First-principles data

Be on Ga's site next to a vacancy of As in CuAu-I ordered InGaAs2 in P-4m2 (In and Ga in alternate (001) planes (the real alloy is mostly random), charge +2, Cs symmetry, local vibrational mode: the 3rd highest of 3) was studied in PBEsol at r2SCAN's lattice, where its harmonic frequency calculated in the 64-atom host supercell with one k-point equals 281 cm⁻¹.
Within r2SCAN+rVV10, a loss peak (mostly the umbrella of CH3 bonded to C) in the infrared difference spectrum (after less before, reacting groups only, field normal to the surface, 20 cm-1 line width) of the step O-H* + O-ZnEt* → (O)2Zn* + C2H6 (earlier: ZnEt2 binds at O-H and loses Et as C2H6) on OH-terminated amorphous InGaZnO4 (6.9 OH nm⁻²) (1.2 nm² cell) (remark: such values missed their lab check in r2SCAN+rVV10; one small patch, and a learned potential made the glass; the product may have lower forms) is found to have a wave number (harmonic) of 1393 cm⁻¹.
The band of the rock of NH2 bonded to Si (the higher in wavenumber of 2 such; one mode per cell) at the reacting site before the step N-H* + SiMe3(NMe2) → N-SiMe3* + HNMe2 on amorphous Si3N4 surface terminated with 4.3 NH2 and 4.3 NH groups per nm² (1.2 nm² cell) was studied in r2SCAN+rVV10 (remark: such values missed their lab check in r2SCAN+rVV10; one small patch, and a learned potential made the glass), where its wave number (harmonic) equals 948 cm⁻¹ and its harmonic wavenumber after deuteration (H → D) equals 728 cm⁻¹.
Within r2SCAN+rVV10, the band of the O-H stretch of weakly hydrogen-bonded OH bonded to Hf and Si (one mode per cell) at the reacting site after the step O-HfI3* + H2S → O-HfI2(SH)* + HI (earlier: HfI4 binds at O-H and loses I as HI) on Q³ α-cristobalite SiO2(101) surface (4.9 SiOH nm⁻²) (1.6 nm² cell) (remark: such values missed their lab check in r2SCAN+rVV10; the product may have lower forms) is found to have a wave number (harmonic) of 3600 cm⁻¹ and a harmonic wavenumber after deuteration (H → D) of 2621 cm⁻¹.